| crystal | symmetry | theory | formation energy [eV atom⁻¹] | experimental value |
|---|---|---|---|---|
| Ba2MgP2 | Ibam, orthorhombic | r2SCAN+rVV10 | -1.2 | - |
| La4O4SeS2 | Amm2, orthorhombic | r²SCAN | -3.1 | - |
| CH4LiN3 | P21/c, monoclinic | r2SCAN+rVV10 | -0.4 | - |
| AmOBr | P4/nmm | r2SCAN+rVV10 | -2.8 | formation enthalpy = -887 kJ/mol, or -3.0644 eV/atom (298 K) |